Simulation summary

ordered Zr0.5Hf0.25Ti0.25O2 (P1, #1) was studied in CHGNet 0.3.0 (machine-learned potential), where its energy of mixing from ZrTiO4 and ZrHfO4 in the Pc structure equals 7.620 meV/atom.